DFT results

DFT-HSE06 gives ordered Cd0.75Zn0.25O (Pmn2_1, No. 31) a ΔH_f of -1.14 eV atom⁻¹.